Q: What does r2SCAN+rVV10 give for the etch step *GaBr + HBr(g) → *GaBr-Br + H (on 1 Sb), where Br is shared with Ga (HBr splitting its H-Br bond; once the site has reacted with 1 HBr) on clean GaSb(110) surface (periodic slab with a lateral area of 1.58 nm²) (remark: the molecule first splits at other atoms; the saddle covers only a later part of the step)?
A: The Ga-Br distance at the transition state (a bond that the reaction forms) is 3.06 Å and the bromine–hydrogen separation in the transition state for the bond that breaks is 3.28 angstrom.